Q: What does r2SCAN+rVV10 give for Bi2InS4Cl [C2/m]?
A: The electron effective mass for density of states calculations is 0.78 m_0, the electron effective mass in the lightest direction is 0.34 m_0, the electron effective mass in the heaviest direction is 1.20 m_0, the vertical energy gap from the conduction band edge to the next band up is 0.46 eV, the hole density-of-states effective mass is 3.28 m_0 and the hole effective mass in the lightest direction is 1.01 m_0.

Task: estimate the r2SCAN result for Li8PtO6 [R-3].
Answer: electron effective mass for density of states calculations 7.42 m_0, electron effective mass in the lightest direction 3.12 m_0, electron effective mass in the heaviest direction 3.78 m_0, vertical energy gap from the conduction band edge to the next band up 0.39 eV, hole density-of-states effective mass 6.49 m_0 and hole effective mass in the lightest direction 2.44 m_0

Q: What does r2SCAN give for α-PbO2-type germanium dioxide [Pbcn]?
A: The electron effective mass for density of states calculations is 0.248 m_0, the electron effective mass in the lightest direction is 0.241 m_0, the electron effective mass in the heaviest direction is 0.261 m_0, the smallest direct gap between the first and second conduction bands near the band edge is 3.95 eV, the hole density-of-states effective mass is 4.824 m_0 and the hole effective mass in the lightest direction is 0.918 m_0.

Task: estimate the r2SCAN+rVV10 result for Tl2PtSiSe4 [I4/mcm].
Answer: electron effective mass for density of states calculations 1.212 m_0, electron effective mass in the lightest direction 0.189 m_0, electron effective mass in the heaviest direction 0.973 m_0, vertical energy gap from the conduction band edge to the next band up 0.62 eV, hole density-of-states effective mass 0.488 m_0 and hole effective mass in the lightest direction 0.358 m_0

Q: What does r2SCAN give for NaCuHfSe2S [Cmcm]?
A: The electron effective mass for density of states calculations is 0.84 m_0, the electron effective mass in the lightest direction is 0.21 m_0, the electron effective mass in the heaviest direction is 2.13 m_0, the vertical energy gap from the conduction band edge to the next band up is 0.22 eV, the hole density-of-states effective mass is 0.93 m_0 and the hole effective mass in the lightest direction is 0.23 m_0.

Task: estimate the r2SCAN+rVV10 result for CaSnSb2Br4 [P21/m].
Answer: electron effective mass for density of states calculations 0.74 m_0, electron effective mass in the lightest direction 0.22 m_0, electron effective mass in the heaviest direction 11.88 m_0, vertical energy gap from the conduction band edge to the next band up 0.21 eV, hole density-of-states effective mass 3.35 m_0 and hole effective mass in the lightest direction 2.77 m_0

Q: What does r2SCAN give for clinopyroxene magnesium metagermanate [C2/c]?
A: The electron effective mass for density of states calculations is 0.38 m_0, the electron effective mass in the lightest direction is 0.37 m_0, the electron effective mass in the heaviest direction is 0.41 m_0, the vertical energy gap from the conduction band edge to the next band up is 2.24 eV, the hole density-of-states effective mass is 3.18 m_0 and the hole effective mass in the lightest direction is 0.94 m_0.

Task: estimate the r2SCAN+rVV10 result for La2GeI2 [P-3m1].
Answer: electron effective mass for density of states calculations 1.22 m_0, electron effective mass in the lightest direction 0.31 m_0, electron effective mass in the heaviest direction 1.20 m_0, vertical energy gap from the conduction band edge to the next band up 1.83 eV, hole density-of-states effective mass 6.72 m_0 and hole effective mass in the lightest direction 0.86 m_0

Q: What does r2SCAN give for CaZn2AsP [Pnma]?
A: The electron effective mass for density of states calculations is 0.63 m_0, the electron effective mass in the lightest direction is 0.33 m_0, the electron effective mass in the heaviest direction is 0.38 m_0, the vertical energy gap from the conduction band edge to the next band up is 0.00 eV, the hole density-of-states effective mass is 0.81 m_0 and the hole effective mass in the lightest direction is 0.16 m_0.

Q: What does r2SCAN give for Ca2GaSbO6 [P21/c]?
A: The electron effective mass for density of states calculations is 0.46 m_0, the electron effective mass in the lightest direction is 0.41 m_0, the electron effective mass in the heaviest direction is 0.52 m_0, the vertical energy gap from the conduction band edge to the next band up is 2.56 eV, the hole density-of-states effective mass is 4.62 m_0 and the hole effective mass in the lightest direction is 2.39 m_0.

Q: What does r2SCAN give for Si12O23 [C2]?
A: The electron effective mass for density of states calculations is 0.86 m_0, the electron effective mass in the lightest direction is 0.57 m_0, the vertical energy gap from the conduction band edge to the next band up is 0.22 eV, the hole density-of-states effective mass is 0.98 m_0, the hole effective mass in the lightest direction is 0.48 m_0 and the vertical energy spacing from the valence band edge to the next band below is 1.71 eV.

Q: What does r2SCAN give for Ag3AsS3 [R3c]?
A: The electron effective mass for density of states calculations is 1.11 m_0, the electron effective mass in the lightest direction is 0.49 m_0, the electron effective mass in the heaviest direction is 0.60 m_0, the vertical energy gap from the conduction band edge to the next band up is 0.61 eV, the hole density-of-states effective mass is 0.60 m_0 and the hole effective mass in the lightest direction is 0.46 m_0.

Task: estimate the r2SCAN+rVV10 result for Sn4Se3Cl2 [P-3m1].
Answer: electron effective mass for density of states calculations 0.31 m_0, electron effective mass in the lightest direction 0.21 m_0, electron effective mass in the heaviest direction 1.11 m_0, vertical energy gap from the conduction band edge to the next band up 1.19 eV, hole density-of-states effective mass 0.46 m_0 and hole effective mass in the lightest direction 0.34 m_0

Q: What does r2SCAN give for Li2HfN2 [P-3m1]?
A: The electron effective mass for density of states calculations is 2.81 m_0, the electron effective mass in the lightest direction is 0.52 m_0, the electron effective mass in the heaviest direction is 4.23 m_0, the vertical energy gap from the conduction band edge to the next band up is 2.89 eV, the hole density-of-states effective mass is 1.39 m_0 and the hole effective mass in the lightest direction is 0.42 m_0.

Task: estimate the r2SCAN result for MgIn2Si2O8 [P21/c].
Answer: electron effective mass for density of states calculations 0.39 m_0, electron effective mass in the lightest direction 0.37 m_0, electron effective mass in the heaviest direction 0.45 m_0, vertical energy gap from the conduction band edge to the next band up 1.79 eV, hole density-of-states effective mass 16.75 m_0 and hole effective mass in the lightest direction 2.98 m_0

Task: estimate the r2SCAN+rVV10 result for CaMnSn [P4/nmm].
Answer: electron effective mass for density of states calculations 1.29 m_0, electron effective mass in the lightest direction 0.56 m_0, electron effective mass in the heaviest direction 0.87 m_0, vertical energy gap from the conduction band edge to the next band up 0.13 eV, hole density-of-states effective mass 1.55 m_0 and hole effective mass in the lightest direction 0.31 m_0